Simulation summary

With MACE-MPA-0 (machine-learned potential), we obtain for NiSc3 (space group #63) a lowest zone-center optical phonon frequency (negative if imaginary) of 33.47 cm-1.